When CoNi4Zn5 (P4/mmm) is calculated with r2SCAN, the energy width ΔE of the hyperbolic window is 0.00 eV and the ⟨ε2^inter⟩ (800–2500 nm) is 33. We ran r2SCAN on AuCa (Pnma) and found that its energy width ΔE of the hyperbolic window is 0.00 eV and its ⟨ε2^inter⟩ (800–2500 nm) is 33.